[DFT-PBEsol] zinc blende GaP, chlorine at the phosphorus position, charge-neutral defect, Cl displaced from the lattice site after relaxation (remark: rough, as an atom is too loosely held to be harmonic): Cl–Ga stretching force constant for the 2 nearest Ga atoms among the neighbors of Cl and of its initial site = 2.5 eV/Å², k_stretch(Cl–Ga) for the 3rd–4th closest Ga to Cl among those adjacent to it or to its initial site = 1.0 eV/Å²